First-principles data

Crystal; Space group; Theory; Result
Zr2Ti; Cmcm; r²SCAN; "avg. Bader vol. (Zr) 22.9 Å³; avg. Bader vol. (Ti) 18.7 Å³"
Sr4Pt3Si; Pmm2; r²SCAN; "avg. Bader vol. (Sr) 20.8 Å³; avg. Bader vol. (Pt) 36.1 Å³; avg. Bader vol. (Si) 29.2 Å³"
Zr4Pt; I4/m; r²SCAN; "avg. Bader vol. (Zr) 19.5 Å³; avg. Bader vol. (Pt) 27.2 Å³"
TlPbCrCl6; P312; r2SCAN+U+rVV10; "avg. Bader vol. (Tl) 32.6 Å³; avg. Bader vol. (Pb) 24.8 Å³; avg. Bader vol. (Cr) 9.2 Å³; avg. Bader vol. (Cl) 31.8 Å³"
Cs4La6OsBr13; P-1; r2SCAN+rVV10; "avg. Bader vol. (Cs) 41.4 Å³; avg. Bader vol. (La) 24.3 Å³; avg. Bader vol. (Os) 37.4 Å³; avg. Bader vol. (Br) 42.4 Å³"
CaLa4Ru2; P21/m; r²SCAN; "avg. Bader vol. (Ca) 20.3 Å³; avg. Bader vol. (La) 32.6 Å³; avg. Bader vol. (Ru) 36.0 Å³"
MoPd4Pt4; I4/mmm; r²SCAN; "avg. Bader vol. (Mo) 12.2 Å³; avg. Bader vol. (Pd) 14.5 Å³; avg. Bader vol. (Pt) 16.4 Å³"
LaPdAg; Pmma; r²SCAN; "avg. Bader vol. (La) 22.6 Å³; avg. Bader vol. (Pd) 23.3 Å³; avg. Bader vol. (Ag) 25.3 Å³"